Calculated properties

| formula | symmetry | experiment | theory | result |
|---|---|---|---|---|
| orthorhombic Li<sub>2</sub>CN<sub>2</sub> | Fdd2, No. 43 | - | r2SCAN+rVV10 | magnetization M 0.0 Bohr magnetons per atom |
| monoclinic MnLiKO<sub>3</sub> | C2/m, No. 12 | - | r2SCAN+U | E<sub>f</sub> -1.9 eV/atom |
| monoclinic Os<sub>3</sub>Cr<sub>3</sub>La<sub>4</sub>O<sub>18</sub> | Cm, No. 8 | - | DFT-r2SCAN | highest magnetic moment on any atom 2.17 μB; magnetisation μ<sub>0M</sub> 0.00 T; FM stabilisation energy against the most favourable competing order -257 meV per magnetic atom |
| Heusler SnMnNi<sub>2</sub> | Fm-3m, No. 225 | saturation magnetisation 0.754 T (full Heusler, approximate value) | DFT-r2SCAN | highest magnetic moment on any atom 3.84 μB; magnetisation μ<sub>0M</sub> 0.95 T; absolute spin polarisation at the Fermi level 22 %; FM stabilisation energy against the most favourable competing order 83 meV per magnetic atom |
| Y6NiSi2 | P-62m | - | DFT-r2SCAN | volumetric mass density 4.80 g/cm³; decomposition energy ΔE<sub>d</sub> (compound minus competing phases) 73 meV per atom; atomisation energy per atom 4.78 eV/atom; total DOS at the Fermi energy 0.82 per eV per atom |
| SrGa2SiSe6 | P1 | - | DFT-PBE | magnetization M 0.0 Bohr magnetons per atom |
| orthorhombic SnNiY | Pnma, No. 62 | - | DFT-PBE | magnetization M 0.0 Bohr magnetons per atom |
| tetragonal Al<sub>4</sub>NiY<sub>2</sub>Ge<sub>2</sub> | I4/mmm, No. 139 | - | DFT-r2SCAN | volume per atom 18 Å³ per atom |
| rhombohedral ZrOSe | R-3m, No. 166 | - | r2SCAN+rVV10 | elastic shear modulus 32 GPa; modulus of elasticity in tension 80 GPa |
| stannite-type ZnCu<sub>2</sub>SiS<sub>4</sub> | - | ZnCu2SiS4 (β): band gap 3.2 eV (approximate value) | DFT-r2SCAN | calculated band gap 1.6 eV |
| tetragonal Fe<sub>2</sub>NaAs<sub>2</sub> | I4/mmm, No. 139 | - | DFT-r2SCAN | highest magnetic moment on any atom 2.88 μB; magnetisation μ<sub>0M</sub> 0.00 T; absolute spin polarisation at the Fermi level 0.0 %; FM stabilisation energy against the most favourable competing order -212 meV per magnetic atom |
| trigonal Ir<sub>2</sub>KO<sub>6</sub> | P-31m, No. 162 | - | DFT-r2SCAN | E<sub>f</sub> -1.0 eV/atom |
| orthorhombic SrTlBr<sub>3</sub> | Cmcm, No. 63 | - | r2SCAN+rVV10 | magnetization M 0.0 Bohr magnetons per atom |
| K2LaCuNbO7 | I4mm | - | DFT-r2SCAN | volume per atom 14 Å³ per atom |
| KMnS2 | I-4m2 | - | DFT-r2SCAN | volume per atom 23 Å³ per atom |
| hexagonal YLi<sub>2</sub>CsO<sub>3</sub> | P6<sub>3</sub>mc, No. 186 | - | DFT-r2SCAN | calculated band gap 3.2 eV |